The (10-10) surface of Sc2SiTe (R-3m) (4.5 Å film) was studied in PET-MAD-S 1.6 (machine-learned potential), where its surface energy equals 1.0 J/m2.
Within optB86b-vdW, a neutral Sb monovacancy (V_Sb) in filled skutterudite SnCo4Sb12 (34-atom cell, from the pure elements) (remark: doubtful: it includes the strain energy of another functional's geometry) is found to have a formation energy of -0.4 eV.
OsCs2Cl5Br (100) (I4mm) (7.3 Å film) was studied in r2SCAN meta-GGA, where its mean distance to the nearest neighbour equals 2.628 Å, its distance between the film's outermost nuclei equals 6.860 Å and its shortest distance between two atoms equals 2.319 Å.
Within PBEsol+SOC, the (100) surface of FeRh2Sn (I4/mmm) (4.1 Å film) is found to have a density of states within about 0.2 eV of the Fermi level of 1.122 states/eV per atom, a largest spin moment on one atom of 3.136 μB and a largest orbital moment on one atom, in size of 0.087 μB.
Within r2SCAN+rVV10, FeMgF4 (001) (C2/c) (3.6 Å film) is found to have a net magnetic moment of 0.7 μB/atom.
A Nb-on-Ir substitution (Nb_Ir) in L10 IrV (1 in 16) was studied in DFT (PBEsol), where its density of states within about 0.4 eV of the Fermi level equals 0.958 states/eV per atom.
Within mBEEF, Cu3Pt (Fmmm) is found to have a density of states within about 0.4 eV of the Fermi level of 0.380 states/eV per atom.
Y6C2N (010) (C2/m) (5.3 Å film) was studied in DFT-LDA (remark: doubtful: it includes the strain energy of another functional's geometry), where its surface energy equals 1.7 J/m2.
Within HSE06 hybrid DFT, ordered CsCl0.75Br0.25 (100) (I4/mmm) (7.0 Å film) is found to have an ionization energy of 6.3 eV.
A Ca-on-Sr substitution (Ca_Sr) (8-fold site) in LaMg4Sr3 (P4/mmm) (1 in 12) was studied in vdW-DF-cx (remark: doubtful: it includes the strain energy of another functional's geometry), where its substitution energy equals 0.1 eV.
Within WC, ordered Cs0.25Rb0.75ScS2 (R3m) (remark: doubtful: it includes the strain energy of another functional's geometry) is found to have a formation energy of -2.0 eV/atom.
Within r2SCAN meta-GGA, CrMoC (11-20) (P3m1) (7.3 Å film) is found to have a density of states within about 0.2 eV of the Fermi level of 0.808 states/eV per atom.
PtCoIr2 (110) (P4mm) (7.6 Å film) was studied in vdW-DF2, where its work function equals 5.7 eV.
Cu4ZnCdSn2S8 (C2) was studied in DFT (PBEsol) (remark: doubtful: the gap is so narrow that the bands may be crossed or inverted), where its calculated band gap equals 0.0 eV.
Within r2SCAN+rVV10, a S-on-B substitution (S_B) (9-fold site) in Fe3B4 (Immm) (1 in 20) (remark: doubtful: it includes the strain energy of another functional's geometry) is found to have a substitution energy of 3.0 eV.
A neutral Se-on-Ge antisite defect (Se_Ge) (site 7 of 7) in ordered Sn0.125Ge0.875Se0.125Te0.875 (P1) (32-atom cell) was studied in r2SCAN meta-GGA, where its calculated gap between filled and empty levels equals 0.000 eV.
A sheet of Zr6PS9Te2 (close pair) was studied in CHGNet 0.3.0 (machine-learned potential), where its interaction energy of the pair (negative for attraction) equals -0.010 eV.
The (010) surface of Cd2HgSeTe2 (Cm) (4.5 Å film) was studied in DFT (PBEsol), where its surface energy equals 0.2 J/m2.
Within r2SCAN+rVV10, a Pb-on-In substitution (Pb_In) (site 3 of 3) in GaIn4Ag3Ba2 (C222) (1 in 12) (remark: doubtful: it includes the strain energy of another functional's geometry) is found to have a substitution energy of 0.1 eV.
SnGaAu3 (P21/m) was studied in r2SCAN meta-GGA, where its lattice constant a equals 5.517 Å, its lattice constant b equals 4.180 Å, its lattice constant c equals 8.814 Å, its density equals 12.78 g/cm³, its mean distance to the nearest neighbour equals 2.668 Å and its β of the conventional cell equals 94.72 °.
Within HSE06 hybrid DFT, CrV4Ti (C2/m) is found to have a density of states within about 0.4 eV of the Fermi level of 1.084 states/eV per atom.
Within EAM (force field), Cu3Co3Ta2 (010) (Cm) (9.0 Å film) is found to have a surface energy of 2.0 J/m2.
Within vdW-DF2, Ni3Pt2B2 (C2/m) is found to have a density of states within about 0.4 eV of the Fermi level of 0.573 states/eV per atom.
Within vdW-DF2, LaPdGe2 (Cmcm) (remark: doubtful: it includes the strain energy of another functional's geometry) is found to have a formation energy of -0.6 eV/atom.
BaSbP2 (C2/m) was studied in HSEsol, where its density of states within about 0.4 eV of the Fermi level equals 0.037 states/eV per atom.
WHfS4 (100) (P21) (11.3 Å film) was studied in DFT (PBEsol), where its electron affinity equals 4.9 eV.
A Ga-on-B substitution (Ga_B) (site 3 of 3) in AlB6N7 (C2) (1 in 24) was studied in r2SCAN+SOC (remark: doubtful: it includes the strain energy of another functional's geometry), where its substitution energy equals 3.2 eV.
Within DFT (PBEsol), Sc3Ru2Co (Cmmm) (remark: without LO-TO splitting) is found to have a highest zone-center phonon frequency of 274 cm-1.
Within DFT (PBEsol), MgSc2Co (P4/mmm) is found to have a volume of 19 Å³/atom.
Within DFT (PBEsol), Ga2Ba3 (P4/mbm) is found to have a density of states within about 0.4 eV of the Fermi level of 1.238 states/eV per atom.
PbCa2 (100) (Pnma) (7.4 Å film) was studied in DFT-LDA, where its ionization energy equals 3.0 eV.
The (010) surface of V2TaNbO8 (Immm) (9.8 Å film) was studied in HSE06 hybrid DFT (remark: doubtful: the run may have ended in a false, metastable or unconverged electronic or spin state), where its work function equals 4.8 eV.